DFT results

| formula | symmetry | case | method | remark | electron effective mass [electron masses] |
|---|---|---|---|---|---|
| GeSiAs2O | Cc | -3.6% biaxial strain in the (100) plane | r2SCAN meta-GGA | - | 0.30 |
| Cs3Rb2Br2I3 | I4/mmm | +0.8% uniaxial strain along [001] | DFT (PBE) | - | 0.35 |
| CdAlInTe4 | I-4 | - | DFT-LDA | - | 0.12 |
| ZnMg6Se7 | R-3m, rhombohedral | - | DFT (PBE) | - | 0.31 |
| monoclinic HfO2 | P21/c | at 2.5 GPa | DFT (PBE) | - | 1.34 |
| Zr3Cl4F2 | - | ultrathin sheet, uniaxial strain εyy = +1.5%, y in-plane and ⊥ shortest lattice vector | DFT (PBEsol) | doubtful | 1.21 |
| LiCO2 | P2_1/c, monoclinic | - | DFT (PBEsol) | doubtful | 2.60 |
| ordered Zn0.5Cd0.5Se0.75Te0.25 | P3m1, trigonal | - | TASK | - | 0.16 |